Simulation summary

r²SCAN+rVV10 predicts that CsLuZnSe3 [Cmcm] has a nearest-neighbour bond length d(Zn–Se) of 2.42 angstrom, a nearest-neighbour bond length d(Lu–Se) of 2.81 angstrom and a nearest-neighbour bond length d(Cs–Se) of 3.60 angstrom.
DFT (r2SCAN) predicts that Al12 Ga17 [I-43m, #217] has a dNN(Ga–Ga) of 2.72 angstrom and a nearest-neighbour bond length d(Ga–Al) of 2.73 angstrom.
r²SCAN+rVV10 predicts that In1 Pa1 Se4 Tl2 [P2/m, #10] has a nearest-neighbour bond length d(Pa–Se) of 2.81 angstrom, a nearest-neighbour bond length d(In–Se) of 2.94 angstrom and a nearest-neighbour bond length d(Tl–Se) of 3.23 angstrom.
DFT (r2SCAN) gives Fe1 Se2 Y6 [P-62m, #189] a nearest-neighbour bond length d(Y–Fe) of 2.81 angstrom and a nearest-neighbour bond length d(Y–Se) of 3.11 angstrom.
DFT (r2SCAN) predicts that Ca1 O4 Sr3 [Cmmm, #65] has a nearest-neighbour bond length d(Ca–O) of 2.48 angstrom and a nearest-neighbour bond length d(Sr–O) of 2.54 angstrom.
DFT (r2SCAN) predicts that Ag1 O6 Si1 Te1 [C2/c, #15] has a nearest-neighbour bond length d(Si–O) of 1.76 angstrom, a nearest-neighbour bond length d(Te–O) of 1.90 angstrom and a nearest-neighbour bond length d(Ag–O) of 2.18 angstrom.
r²SCAN+rVV10 predicts that Mo1 Nb1 Se4 [P-6m2, #187] has a nearest-neighbour bond length d(Mo–Se) of 2.55 angstrom and a nearest-neighbour bond length d(Nb–Se) of 2.59 angstrom.
DFT (r2SCAN) gives Rb3Sr2RhO6 [C2/m] a nearest-neighbour bond length d(Rh–O) of 2.01 angstrom, a nearest-neighbour bond length d(Sr–O) of 2.49 angstrom and a nearest-neighbour bond length d(Rb–O) of 2.76 angstrom.
DFT (r2SCAN) gives Ba3 Ge4 In2 Zn2 [P-3m1, #164] a nearest-neighbour bond length d(Zn–Ge) of 2.60 angstrom, a nearest-neighbour bond length d(In–Ge) of 2.72 angstrom and a nearest-neighbour bond length d(Ba–Ge) of 3.35 angstrom.
r²SCAN+rVV10 gives Br2 La1 S2 Sb1 [P21/c, #14] a nearest-neighbour bond length d(Sb–S) of 2.41 angstrom, a nearest-neighbour bond length d(La–S) of 2.93 angstrom and a nearest-neighbour bond length d(La–Br) of 3.09 angstrom.
DFT (r2SCAN) predicts that BaNi5Si2 [Immm] has a nearest-neighbour bond length d(Ni–Si) of 2.24 angstrom and a nearest-neighbour bond length d(Ba–Ni) of 3.24 angstrom.
r²SCAN+U predicts that Ni1 O9 Os2 Sr3 [P-3m1, #164] has a nearest-neighbour bond length d(Os–O) of 1.91 angstrom, a nearest-neighbour bond length d(Ni–O) of 2.03 angstrom and a nearest-neighbour bond length d(Sr–O) of 2.72 angstrom.